crystal; space group; system; observed; method; result
Tm3Rh2Ge2; Pbcm; -; -; r2SCAN; "density 10.38 g/cc; formation energy ΔEcp relative to the most competing phases 19 meV atom⁻¹; density of states at the Fermi energy 0.55 per eV per atom"
Li6ZnGeSi2Te2Se8; P2_1; -; -; r²SCAN+rVV10; formation energy per atom -0.89 eV atom⁻¹
BaSc2Te4; Pnma; (111) surface; -; r2SCAN; γ_surf 0.53 J/m^2
InSn2Te2Br; P2_1/m; -; -; r²SCAN+rVV10; theoretical bandgap energy 0.50 eV
Tl2CaTe2; P-3m1; -; -; HSE06; "theoretical Eg (direct) 1.81 eV; theoretical electronic band gap Eg with SOC included 0.58 eV"
ZrTaC; C2/m; -; -; r2SCAN; "elongation of the equilibrium morphology 1.03; equilibrium crystal shape (ECS) flatness 1.09; fractional area of the dominant set of symmetry-equivalent faces on the Wulff polyhedron 41 %; mean specific surface energy of the Wulff polyhedron 2.29 J/m^2; formation energy of a 5 nm nanoparticle -0.366 eV atom⁻¹; equilibrium morphology sphericity 0.90"
Ba2Ga2O5; Imma; -; -; r2SCAN; theoretical bandgap energy 1.77 eV
RhIr3Si2; P-4m2; (112) surface; -; r2SCAN; WF 5.03 eV
WCo4GeB2; I4/mcm; (001) surface, slab: large; -; RPBE; COOH adsorption energy (RPBE) -0.18 eV
VSbI2; P-3m1; (0001) surface; -; r²SCAN+rVV10; E_vac − E_VBM 4.87 eV
Cs2TeBrClF4; C2/c; -; -; HSE06; theoretical bandgap energy 4.83 eV
barium metaniobate; P-31m; -; BaNb2O6 (orthorhombic): density = 5.44 g/cm³ (298 K); r2SCAN; "density 4.95 g/cc; formation energy ΔEcp relative to the most competing phases 16 meV atom⁻¹; cohesive energy 6.65 eV atom⁻¹"